Simulation summary

## bare anatase TiO2(101)
HSE06+D3(BJ)//r²SCAN+rVV10 results
remark: a thin slab's edges, which may be those of its other face
valence band maximum relative to the vacuum level: -8.47 eV
conduction band minimum relative to the vacuum level: -4.58 eV